Simulation summary

According to GW (G0W0@PBEsol), Hf3ZrO8 [P-4m2] has a theoretical lowest direct bandgap of 6.112 eV.
At the DFT-r2SCAN level, CuGaAsF [I212121] shows a theoretical lowest direct bandgap of 1.097 eV.
Measurements on Al0.5In0.5N (alloy, wurtzite, P63mc) find an optical gap of 2.56 eV (film, sputtered on sapphire, degenerate n-type 10^20-10^21 cm-3, Burstein-Moss shifted). According to GW (G0W0@PBE), InAlN2 [P3m1] (at 3 GPa) has a theoretical lowest direct bandgap of 1.800 eV.
At the HSEsol level, TiSi2O6 [C222] (at 2 GPa) shows a theoretical lowest direct bandgap of 6.162 eV.
At the DFT (LDA) level, InAl2N3 [P3m1] (-4.5% biaxial strain in the (0001) plane, other dimensions held) shows a theoretical lowest direct bandgap of 1.202 eV.
At the PBE0@PBE level, SnGeSiN4 [Cm] (-1% biaxial strain in the (001) plane) shows a theoretical lowest direct bandgap of 3.040 eV.
At the HSE06@PBE level, HgMg3S3Se [P3m1] (on the lattice of HgCd3S3Se) shows a theoretical lowest direct bandgap of 1.400 eV.
At the HSE03 level, an atomically thin sheet of W2MoS4Se2 (+3% biaxial strain in its plane) shows a theoretical lowest direct bandgap of 1.795 eV.
In the lab, unstrained CdSe (sphalerite, F-43m) shows a band gap of 1.7 eV (300 K, direct). At the HSE06@PBE level, CdSe [F-43m] (on the lattice of CdS) shows a theoretical lowest direct bandgap of 1.644 eV.
At the DFT-HSE06 level, Sc2Al3BN6 [P3m1] shows a theoretical lowest direct bandgap of 3.661 eV.
According to PBE+D3, SnGe2O6 [C222] has a theoretical lowest direct bandgap of 2.628 eV.
According to HSE06@PBE, Sn2Ge3SSe4 [Cm] (+1% biaxial strain in the (001) plane) has a theoretical lowest direct bandgap of 0.282 eV.